HSE run on Cl_Se defect in freestanding single-layer 2H-WSe₂ at −2% biaxial strain (remark: such sites, shapes and spins missed their lab check) finished: total spin magnetisation (q = -1) = 0.0 Bohr magnetons, d_min(Cl–W) in charge state -1 = 2.56 Å, QB(Cl) at q = -1 = -0.58 e
HSE run on V_O with NH added, near the amorphous HfO₂/amorphous Al₂O₃ interface, distance from interface 1 into the amorphous Al₂O₃: 0.1 Å (remark: one site in one model; its depth differs with its charge) finished: net spin magnetic moment in charge state +2 = 0.00 Bohr magnetons
HSE run on As-for-W substitution in a freestanding 2H-phase WS₂ monolayer (remark: such sites, shapes and spins missed their lab check) finished: total spin magnetisation (q = +1) = 0.0 Bohr magnetons, d_min(As–S) in charge state +1 = 2.39 Å, QB(As) at q = +1 = 0.79 e, total spin magnetisation (q = 0) = 1 Bohr magnetons, d_min(As–S) in charge state 0 = 2.39 Å, QB(As) at q = 0 = 0.84 e
HSE run on OH on S's site in free-standing monolayer PdS2 (pentagonal) (remark: such sites, shapes and spins missed their lab check) finished: total spin magnetisation (q = +1) = 0.0 Bohr magnetons, total spin magnetisation (q = 0) = 1 Bohr magnetons, total spin magnetisation (q = -1) = 0.0 Bohr magnetons
HSE06-D3(BJ) on r²SCAN+rVV10 geometries run on one H atom on free-standing graphene with one N_4V_2 centre (a divacancy whose 4 rim atoms are N), position: landing site finished: total m_spin = 1 Bohr magnetons
HSE run on missing O atom near the interface of noncrystalline SiO₂ with the β-Ga₂O₃(2̄01) surface, site 3.8 Å inside β-Ga₂O₃, measured from interface 2, coordinated by 3 Ga (remark: one site in one model) finished: net spin magnetic moment in charge state +2 = 0.00 Bohr magnetons, shortest Ga-Ga distance across the vacancy in charge state +2 = 3.48 Å
HSE run on O vacancy near the interface of orthorhombic Hf₀.₅Zr₀.₅O₂(100) on amorphous Al₂O₃, interface 2, depth 2.9 Å into a-Al₂O₃, 3 aluminum neighbors (remark: one site in one model) finished: net spin magnetic moment in charge state 0 = 0.00 Bohr magnetons, shortest Al-Al distance across the vacancy in charge state 0 = 3.16 Å
HSE run on defect complex of an indium vacancy and an added hydrogen atom near the a-HfO₂/a-In₂O₃ heterointerface, distance from interface 1 into the amorphous In₂O₃: 0.8 Å (remark: one site in one model) finished: net spin magnetic moment in charge state +2 = 0.00 Bohr magnetons, shortest bond length of the H atom, to O, charge state +2 = 0.967 Å, IAO charge of the H atom, charge state +2 = 0.40 e
HSE06+D3(BJ) run on an O vacancy near the interface of amorphous Al2O3 on monolayer WSe2, 2.1 Å into the amorphous Al2O3 from interface 1, at a site bonded to 3 Al (remark: one site in one model) finished: net spin magnetic moment in charge state +1 = 1 Bohr magnetons, shortest Al-Al distance across the vacancy in charge state +1 = 3.05 Å, Hirshfeld spin on the main spin-bearing atom, Al, q = +1 = 0.49 Bohr magnetons
HSE run on interstitial hydrogen near the interface between nitrided SiO₂ and 4H-SiC(112̄0), z = 1.4 Å into a-SiO₂ (z = 0 at interface 1), nearest bonded atoms 1 N at q = +1 and 1 Si at q = -1 (remark: one site in one model; its depth differs with its charge) finished: net spin magnetic moment in charge state +1 = 0.00 Bohr magnetons, shortest bond length of the H atom, to N, charge state +1 = 1.026 Å, IAO charge of the H atom, charge state +1 = 0.34 e
HSE run on O vacancy next to 2 N incorporated in place of 2 O near the interface of an amorphous SiO₂ film on amorphous InGaZnO₄ in model 2, distance from interface 2 into the amorphous InGaZnO₄: 0.5 Å (remark: one site in one model; involves a charge at which two N have bonded as N2 or its anion; the defect moves or rebonds away from this site) finished: net spin magnetic moment in charge state +6 = 0.00 Bohr magnetons
HSE run on an O vacancy near the interface of nitrided SiO2 on Si(001), 5.4 Å into the amorphous SiO2 from interface 1, at a site bonded to 2 Si (remark: one site in one model) finished: net spin magnetic moment in charge state 0 = 0.00 Bohr magnetons, shortest Si-Si distance across the vacancy in charge state 0 = 2.39 Å